Formula & Space group & Functional & Remark & Result \\
\hline
tetragonal Sr$_3$Zr$_2$O$_7$ & I4/mmm & r²SCAN & no self-trapped carrier was found & electron self-trapping energy 0.00 eV; self-trapping energy of an electron on a metal or metalloid 0.00 eV \\
PbZrO4 & I41/a & r²SCAN & no self-trapped carrier was found & electron self-trapping energy 0.00 eV; self-trapping energy of an electron on a metal or metalloid 0.00 eV \\
monoclinic Bi$_3$SbS$_6$ & P2$_1$/m & r2SCAN+rVV10 & no self-trapped carrier was found & electron self-trapping energy 0.00 eV; self-trapping energy of an electron on a metal or metalloid 0.00 eV \\
O3-NaScO$_2$ & - & r²SCAN & - & electron self-trapping energy 0.25 eV; depth of the self-trapped electron's level 1.11 eV \\
rhombohedral Ti$_8$O$_{13}$ & R$\bar{3}$ & r²SCAN & no self-trapped carrier was found & electron self-trapping energy 0.00 eV; self-trapping energy of an electron on a metal or metalloid 0.00 eV \\
orthorhombic TiNbSbO$_6$ & Pna2$_1$ & r²SCAN & - & electron self-trapping energy 0.29 eV; depth of the self-trapped electron's level 0.79 eV \\
Ba3Zr2S7 & I4/mmm & r²SCAN & no self-trapped carrier was found & electron self-trapping energy 0.00 eV; self-trapping energy of an electron on a metal or metalloid 0.00 eV \\
orthorhombic CaHfO3 & Pnma & r²SCAN & no self-trapped carrier was found & electron self-trapping energy 0.00 eV \\